First-principles data

compound	case	method	remark	result
isolated Nb atom on a single WSe2 layer	-	r2SCAN+rVV10	-	distance to the nearest Se atom (at the easiest hop's saddle) 2.61 Å; height above the clean surface's outermost atom (at the easiest hop's saddle) 2.13 Å; Bader charge (at the easiest hop's saddle) 0.46 e; magnitude of its Hirshfeld spin moment (at the easiest hop's saddle) 3.94 μB
interstitial Ir in amorphous WO3	q = +3, average of the lowest-energy sites of the cells	DFT (r2SCAN)	this method missed its lab check; a learned potential made the glass	distance from Ir to its nearest atom 1.92 Å